{"formula": "amorphous InGaZnO4", "case": "O atom (neighbours Ga at 1.89 Å (which has 5 O), Zn at 1.91 Å (4 O), In at 2.02 Å (5 O)), defect-free, quenched sample 7, 1 eV broadening, energy scale calibrated to ZnO's measured peak", "xc": "r2SCAN with a full core hole", "remark": "such values missed their lab check; a learned potential made the glass", "onset of the O K-edge absorption (where the cross-section reaches 0.25 Mb) [eV]": 531.53, "centroid of the O K-edge absorption (over 528 to 548 eV) [eV]": 538.92, "peak energy of the O K-edge absorption (1st of 3 peaks) [eV]": 534.2, "peak energy of the O K-edge absorption (2nd of 3 peaks) [eV]": 537.3, "peak energy of the O K-edge absorption (3rd of 3 peaks) [eV]": 539.5}
{"formula": "amorphous In-Ga-Zn oxide (In:Ga:Zn = 5:1:6)", "case": "O atom (neighbours Ga at 1.83 Å (which has 4 O), Zn at 2.05 Å (4 O), Zn at 2.08 Å (5 O), In at 2.25 Å (6 O)), defect-free, quenched sample 2, 1 eV broadening, energy scale calibrated to ZnO's measured peak", "xc": "LAK with a full core hole on r2SCAN geometries", "remark": "such values missed their lab check; a learned potential made the glass", "onset of the O K-edge absorption (where the cross-section reaches 0.25 Mb) [eV]": 532.40, "centroid of the O K-edge absorption (over 528 to 548 eV) [eV]": 538.39, "peak energy of the O K-edge absorption (1st of 2 peaks) [eV]": 534.6, "peak energy of the O K-edge absorption (2nd of 2 peaks) [eV]": 537.4}
{"formula": "amorphous In-Ga-Zn-O (In:Ga:Zn = 3:1:1)", "case": "O atom (of a hydroxyl; neighbours In at 2.12 Å (which has 7 O), In at 2.18 Å (6 O); H at 0.992 Å; 0.99 Å from the defect) at interstitial H (charge +1; as a hydroxyl; nearest metals In at 2.4 Å, In at 2.8 Å, Zn at 2.8 Å, In at 2.8 Å and In at 2.9 Å), 1 eV broadening, energy scale calibrated to ZnO's measured peak", "xc": "LAK with a full core hole on r2SCAN geometries", "remark": "such values missed their lab check; a learned potential made the glass", "onset of the O K-edge absorption (where the cross-section reaches 0.25 Mb) [eV]": 532.97, "centroid of the O K-edge absorption (over 528 to 548 eV) [eV]": 539.54, "peak energy of the O K-edge absorption (1st of 4 peaks) [eV]": 534.6, "peak energy of the O K-edge absorption (2nd of 4 peaks) [eV]": 536.1, "peak energy of the O K-edge absorption (3rd of 4 peaks) [eV]": 539.3, "peak energy of the O K-edge absorption (4th of 4 peaks) [eV]": 541.3}
{"formula": "amorphous In-Zn oxide (In:Zn = 1:3)", "case": "O atom (neighbours Zn at 1.88 Å (which has 4 O), Zn at 1.91 Å (4 O), Zn at 1.96 Å (4 O)), defect-free, quenched sample 1, 1 eV broadening, energy scale calibrated to ZnO's measured peak", "xc": "r2SCAN with half a core hole", "remark": "such values missed their lab check; a learned potential made the glass", "onset of the O K-edge absorption (where the cross-section reaches 0.25 Mb) [eV]": 531.45, "centroid of the O K-edge absorption (over 528 to 548 eV) [eV]": 538.87, "peak energy of the O K-edge absorption (1st of 4 peaks) [eV]": 535.0, "peak energy of the O K-edge absorption (2nd of 4 peaks) [eV]": 536.9, "peak energy of the O K-edge absorption (3rd of 4 peaks) [eV]": 544.7, "peak energy of the O K-edge absorption (4th of 4 peaks) [eV]": 547.4}